Calculated properties

MgZnSeS (P3m1) | r²SCAN (remark: signs depend on the cell's orientation) | lattice-mediated part of the Pockels coefficient r22 0.58 pm/V | lattice-mediated part of the Pockels coefficient r13 0.08 pm/V | lattice-mediated part of the Pockels coefficient r51 -0.10 pm/V | lattice-mediated part of the Pockels coefficient r33 0.58 pm/V
chalcopyrite LiGaTe2 (I-42d) | r2SCAN and r2SCAN+rVV10 (remark: signs depend on the cell's orientation) | lattice-mediated part of the Pockels coefficient r63 -0.10 pm/V | lattice-mediated part of the Pockels coefficient r41 -0.13 pm/V
Ca4HoO10B3 (Cm, No. 8) | r²SCAN (remark: signs depend on the cell's orientation) | lattice-mediated part of the Pockels coefficient r62 -0.67 pm/V | lattice-mediated part of the Pockels coefficient r33 0.75 pm/V | lattice-mediated part of the Pockels coefficient r21 -0.25 pm/V | lattice-mediated part of the Pockels coefficient r42 -0.49 pm/V | lattice-mediated part of the Pockels coefficient r31 0.57 pm/V | lattice-mediated part of the Pockels coefficient r11 0.64 pm/V
Ca4P6N12S (I-43m, No. 217) | r²SCAN (remark: signs depend on the cell's orientation) | lattice-mediated part of the Pockels coefficient r41 1.26 pm/V
Ba3ZnB5O14P (Pmn2_1, No. 31) | r²SCAN (remark: signs depend on the cell's orientation) | lattice-mediated part of the Pockels coefficient r51 -1.01 pm/V | lattice-mediated part of the Pockels coefficient r13 -0.15 pm/V | lattice-mediated part of the Pockels coefficient r42 0.34 pm/V | lattice-mediated part of the Pockels coefficient r33 -0.01 pm/V | lattice-mediated part of the Pockels coefficient r23 -0.08 pm/V
Mg4Te3S (Pmm2) | r2SCAN and r2SCAN+rVV10 (remark: signs depend on the cell's orientation) | lattice-mediated part of the Pockels coefficient r13 0.38 pm/V | lattice-mediated part of the Pockels coefficient r51 0.50 pm/V | lattice-mediated part of the Pockels coefficient r42 -0.51 pm/V | lattice-mediated part of the Pockels coefficient r23 -0.69 pm/V | lattice-mediated part of the Pockels coefficient r33 -0.08 pm/V
Cd2MgS3 (Cmc2_1, No. 36) | r²SCAN (remark: signs depend on the cell's orientation) | lattice-mediated part of the Pockels coefficient r33 -0.72 pm/V | lattice-mediated part of the Pockels coefficient r23 0.40 pm/V | lattice-mediated part of the Pockels coefficient r42 0.37 pm/V | lattice-mediated part of the Pockels coefficient r51 0.34 pm/V | lattice-mediated part of the Pockels coefficient r13 0.31 pm/V
LiBeSb (P63mc) | r²SCAN (remark: signs depend on the cell's orientation) | lattice-mediated part of the Pockels coefficient r33 -0.35 pm/V | lattice-mediated part of the Pockels coefficient r51 0.23 pm/V | lattice-mediated part of the Pockels coefficient r13 -0.28 pm/V
SnZnBaF6 (P3, No. 143) | r²SCAN (remark: signs depend on the cell's orientation) | lattice-mediated part of the Pockels coefficient r51 -9.56 pm/V | lattice-mediated part of the Pockels coefficient r41 4.78 pm/V | lattice-mediated part of the Pockels coefficient r11 3.27 pm/V | lattice-mediated part of the Pockels coefficient r13 -1.83 pm/V | lattice-mediated part of the Pockels coefficient r22 -0.32 pm/V | lattice-mediated part of the Pockels coefficient r33 -0.78 pm/V
CaMg2WN4 (Pmn21) | r²SCAN (remark: signs depend on the cell's orientation) | lattice-mediated part of the Pockels coefficient r13 -0.29 pm/V | lattice-mediated part of the Pockels coefficient r51 -0.07 pm/V | lattice-mediated part of the Pockels coefficient r33 0.10 pm/V | lattice-mediated part of the Pockels coefficient r42 0.01 pm/V | lattice-mediated part of the Pockels coefficient r23 0.06 pm/V
ZnS (P3m1, No. 156) | r²SCAN (remark: signs depend on the cell's orientation) | lattice-mediated part of the Pockels coefficient r33 -0.51 pm/V | lattice-mediated part of the Pockels coefficient r22 0.28 pm/V | lattice-mediated part of the Pockels coefficient r13 0.27 pm/V | lattice-mediated part of the Pockels coefficient r51 0.27 pm/V
CdMgSe2 (R3m, No. 160) | r2SCAN and r2SCAN+rVV10 (remark: signs depend on the cell's orientation) | lattice-mediated part of the Pockels coefficient r22 -0.35 pm/V | lattice-mediated part of the Pockels coefficient r33 -0.13 pm/V | lattice-mediated part of the Pockels coefficient r13 -0.40 pm/V | lattice-mediated part of the Pockels coefficient r51 -0.31 pm/V